| crystal | space group | functional | remark | net magnetization [μ_B/atom] |
|---|---|---|---|---|
| monoclinic SbTe$_{2}$ | C2/m | r2SCAN+rVV10 | - | 0.0 |
| BaSrAu4O8 | I-4 | r2SCAN | - | 0.0 |
| tetragonal BeCd$_{3}$Te$_{4}$ | I-42m | r2SCAN+rVV10 | - | 0.0 |
| monoclinic Ca$_{13}$Li$_{2}$Ge$_{18}$N$_{32}$ | C2 | r2SCAN | - | 0.0 |
| LiY8Cu3P4O8 | P63mc | r2SCAN | - | 0.0 |
| rhombohedral Pt$_{3}$PdBa$_{4}$Si$_{4}$ | R3 | r2SCAN | - | 0.0 |
| monoclinic Cu$_{2}$NS$_{4}$ | C2/m | r2SCAN+rVV10 | - | 0.0 |
| cubic Hg$_{2}$Mg$_{2}$OF$_{6}$ | Fd-3m | r2SCAN | - | 0.0 |
| tetragonal Al$_{3}$IrRe | P4/mmm | r2SCAN | the magnetic order is undecided | 0.1 |
| tetragonal BeNiTa | P4/nmm | r2SCAN | the magnetic order is undecided | 0.1 |
| CdTe | Ima2 | r2SCAN+rVV10 | - | 0.0 |
| monoclinic Sn$_{2}$RbCsI$_{6}$ | P2$_{1}$/m | r2SCAN+rVV10 | - | 0.0 |
| monoclinic PaAlBr$_{6}$Cl$_{2}$ | C2 | r2SCAN | - | 0.0 |
| tetragonal Ti$_{2}$NiMgNa$_{4}$O$_{8}$ | P4/mmm | r2SCAN+U | - | 0.0 |
| monoclinic SnRh$_{2}$As | P2$_{1}$/c | r2SCAN+rVV10 | - | 0.0 |
| BiV3O9 | P21 | r2SCAN | - | 0.0 |